Simulation summary

Q: What does r2SCAN meta-GGA give for orthorhombic AlCHf3 (011) (No. 63)?
A: The surface energy is 2.10 J/m².